Simulation summary

compound; symmetry; functional; net magnetization [μ_B/atom]
monoclinic MoP₃S₂; #10; r2SCAN+rVV10; 0.00